We ran HSE03 on the (10-10) face of Ga3NiSn2Y3 (space group P-62m, hexagonal) (6.2 Å film) and found that its computed band gap is 0.00 eV.
We ran r²SCAN+D3(BJ) on Bi substituting for Sn (site 3 of 3) in NbSn3S7Se (space group P3m1) (1 in 9) and found that its lattice constant a is 3.627 Å, its lattice constant c is 23.97 Å, its mean distance from the doped site to its 6 nearest neighbours is 2.700 Å and its change in volume per atom is 0.893 %.
When the (110) face of NiSe2 (space group I4_1/amd, tetragonal) (9.7 Å film) is calculated with HSE06, the density of states within about 0.2 eV of the Fermi level is 0.449 states/eV per atom.
When Bi2CoIn6 (space group P-62m, hexagonal) is calculated with HSE06 (remark: doubtful: it includes the strain energy of another functional's geometry), the energy of formation is 0.13 eV/atom.